Calculated properties

amorphous WO3, OH coverage 4.1 nm⁻² (native WOx model), reaction O-[C5H13O2Si]* + Ru(EtCp)2 → O-Ru(EtCp)* + [C5H13O2Si]EtCp (Ru(EtCp)2 = bis(ethylcyclopentadienyl)ruthenium) at a full inhibitor layer of trimethoxy(propyl)silane (bound by Si(nPr)(OMe)3 + H* → SiC5H13O2* + CH4O; 2.0 per nm²), 1.46 nm² cell by r2SCAN+rVV10 (remark: not checked against measurements; a structure isn't fully relaxed; from a constrained structure, not a true saddle; one patch of a glass that a learned potential made) -> apparent activation energy relative to the separated reactants 5.08 eV, activation barrier from the adsorbed state 5.87 eV
amorphous SiO2 with 4.1×10¹⁴ OH/cm², reaction O-[C5H13O2Si]* + Hf(NMe2)4 → O-Hf(NMe2)3* + [C5H13O2Si]NMe2 (Hf(NMe2)4 = tetrakis(dimethylamido)hafnium) at a full inhibitor layer of trimethoxy(propyl)silane (bound by Si(nPr)(OMe)3 + H* → SiC5H13O2* + CH4O; 2.8 per nm²), less one molecule per cell,, 1.45 nm² cell by optB88-vdW//r2SCAN+rVV10 (remark: not checked against measurements; an unconfirmed saddle; one patch of a glass that a learned potential made; the slab has a lower form) -> apparent activation energy relative to the separated reactants 0.96 eV, activation barrier from the adsorbed state 2.20 eV
amorphous HfO2 with 6.7×10¹⁴ OH/cm², reaction O-H* + Hf(MeCp)2Me2 → O-Hf(MeCp)Me2* + MeCpH (Hf(MeCp)2Me2 = dimethylbis(methylcyclopentadienyl)hafnium) at a full inhibitor layer of aniline (bound by aniline + OH* → C6H6N* + H2O; 4.2 per nm²), less one molecule per cell,, 1.19 nm² cell by rev-vdW-DF2//r2SCAN+rVV10 (remark: not checked against measurements; a surface atom is drawn up, over an unknown barrier; an unconfirmed saddle; one patch of a glass that a learned potential made) -> apparent activation energy relative to the separated reactants 2.23 eV, activation barrier from the adsorbed state 2.95 eV, ΔE‡ shift of the TS level by the inhibitor (inhibited − uninhibited, best site on each) 2.10 eV
amorphous Al2O3 with 7.2×10¹⁴ OH/cm², reaction Ru(tmm)(CO)3 → Ru(tmm)(CO)2* + CO (Ru(tmm)(CO)3 = tricarbonyl(trimethylenemethane)ruthenium) at a full inhibitor layer of aniline (bound by aniline + OH* → C6H6N* + H2O; 4.5 per nm²), less one molecule per cell,, 1.11 nm² cell by ωB97M-V//r2SCAN+rVV10 (remark: not checked against measurements; from a constrained structure, not a true saddle; one patch of a glass that a learned potential made; the slab has a lower form) -> apparent activation energy relative to the separated reactants 2.88 eV, activation barrier from the adsorbed state 3.44 eV, ΔE‡ shift of the TS level by the inhibitor (inhibited − uninhibited, best site on each) 2.18 eV